Compound, Space group, Method, Polycrystalline shear modulus in the Voigt-Reuss-Hill approximation [GPa], Hill Young's modulus E_H [GPa], Single-crystal elastic constant C11 [GPa], Single-crystal elastic constant C12 [GPa], Single-crystal elastic constant C13 [GPa], Single-crystal elastic constant C33 [GPa]
WZrC2, P-6, PET-OMat-S (machine-learned potential), 93.06, 247.6, 319.1, 214.2, 145.6, 566.7